Simulation summary

PBEsol gives Fe2AsI (P-6m2) (remark: without LO-TO splitting) a maximum zone-center phonon frequency (no LO-TO splitting) of 311 1/cm.

PET-OMat-S+D3(BJ) (machine-learned potential) gives AgAlCl4 (C2/m) (remark: without LO-TO splitting) a maximum zone-center phonon frequency (no LO-TO splitting) of 403 1/cm.

PET-OMat-S (machine-learned potential) predicts that AgInBi (Imm2) (remark: without LO-TO splitting) has a maximum zone-center phonon frequency (no LO-TO splitting) of 105 1/cm.

PBE gives Ga2Ge2O7 (C2/c) (remark: without LO-TO splitting) a maximum zone-center phonon frequency (no LO-TO splitting) of 867 1/cm.